According to scalar-relativistic CCSD(T), an isolated pair of neutral O and Hg atoms (lowest electronic state found, head-on collision, by centre-of-mass energy) (remark: not checked against measurements) has a distance of closest approach r0 at E = 1000 eV of 0.4985 angstrom and a distance of closest approach r0 at E = 3000 eV of 0.336 angstrom.